{"compound": "HfZrBi(110) slab", "space_group": "I4mm, tetragonal", "system": "7.9 Å film", "method": "DFT-PBEsol", "density of states within about 0.2 eV of the Fermi energy [states/eV per atom]": 1.194}
{"compound": "AuCrTe2", "space_group": "R-3m, rhombohedral", "method": "DFT-PBEsol", "density of states within about 0.2 eV of the Fermi energy [states/eV per atom]": 0.218, "average electron speed at the Fermi level [10⁵ m/s]": 3.241, "electron spin polarization in an energy window around EF [%]": 26.53, "VRH shear modulus G [GPa]": 14.74, "VRH Young's modulus [GPa]": 40.30, "elastic stiffness c11 [GPa]": 53.29}